DFT results

* ScGaAl2N4 (Pm): LDA (remark: doubtful: it includes the strain energy of another functional's geometry) formation energy -1.5 eV per atom
* Ca$_2$MgRu$_2$ (Immm): HSE06 formation energy 0.0 eV per atom
* NbLuS4 (C2/c): LDA (remark: doubtful: it includes the strain energy of another functional's geometry) formation energy -1.4 eV per atom
* Ag$_4$BaCa$_3$Sn$_4$ (C2): PBEsol formation energy -0.5 eV per atom
* AuCa$_2$NRh (P4/mmm): PBEsol formation energy -0.8 eV per atom
* AuSbSr$_2$ (Fm-3m): r2SCAN formation energy -1.1 eV per atom
* Cu$_2$InPdSn$_8$ (I4/mmm): MACE-MPA-0 (machine-learned potential) formation energy 0.0 eV per atom
* Ag$_5$Cu (Pmmm): GAM formation energy 0.1 eV per atom
* Sb$_3$SiV$_2$ (P-4m2): SevenNet-l3i5 (machine-learned potential) formation energy 0.0 eV per atom
* ordered BaS$_{0.2}$Se$_{0.8}$ (Immm): PET-OMAD-S (machine-learned potential) formation energy -2.0 eV per atom
* BaPPd (P6$_3$/mmc): PBEsol formation energy -1.0 eV per atom
* Co$_3$In$_3$Pd$_2$ (P-62m): AM05 (remark: doubtful: it includes the strain energy of another functional's geometry) formation energy 0.1 eV per atom
* SnSr$_4$Te$_5$ (R-3m): r2SCAN formation energy -1.7 eV per atom
* ordered Mg$_{0.5}$Hg$_{0.5}$S (R-3m): PBEsol formation energy -0.8 eV per atom
* BiKO$_6$Sn$_2$ (P4mm): PBEsol formation energy -1.6 eV per atom
* Cu$_3$Nb (I4/mmm): r2SCAN formation energy 0.1 eV per atom